Formula & Symmetry & Theory & Result \\
\hline
lambda-LaBO3 & - & r²SCAN+rVV10 & α_V/3 at 300 K (r2SCAN, full QHA) 11.8 ×10⁻⁶ K⁻¹; absolute ratio of negative- to positive-Grüneisen mode contributions to thermal expansion at 300 K, calculated with r²SCAN 0.00 %; lowest linear thermal expansion coefficient in any direction at 300 K (r2SCAN) 5.7 ×10⁻⁶ K⁻¹; maximum coefficient of linear thermal expansion in any direction at 300 K (r2SCAN) 20.3 ×10⁻⁶ K⁻¹ \\
FeB-type HfSi & Pnma & r2SCAN meta-GGA & α_V/3 at 300 K (r2SCAN, full QHA) 7.7 ×10⁻⁶ K⁻¹; absolute ratio of negative- to positive-Grüneisen mode contributions to thermal expansion at 300 K, calculated with r²SCAN 0.00 % \\
Ge2SiO6 & Ibam & r2SCAN meta-GGA & α_V/3 at 300 K (r2SCAN, full QHA) 1.0 ×10⁻⁶ K⁻¹; absolute ratio of negative- to positive-Grüneisen mode contributions to thermal expansion at 300 K, calculated with r²SCAN 79 % \\
zirconium germanide Zr2Ge & I4/mcm & r²SCAN+rVV10 & α_V/3 at 300 K (r2SCAN, full QHA) 7.6 ×10⁻⁶ K⁻¹; absolute ratio of negative- to positive-Grüneisen mode contributions to thermal expansion at 300 K, calculated with r²SCAN 0.00 % \\